Simulation summary

Q: What does ωB97M-V//r2SCAN+rVV10 give for TiCl4 on clean tetragonal SrTiO3(001) with an outermost TiO2 layer (coverage 0.83 × 10¹⁴ cm⁻², molecular state) (remark: not checked against measurements; partly dissociated, with a bond stretched by over 18%; the real surface's reconstruction is left out; at best metastable, as a reacted form is lower in r2SCAN+rVV10; a bond of the surface opens)?
A: The adsorption energy (negative if bound) is -3.41 eV.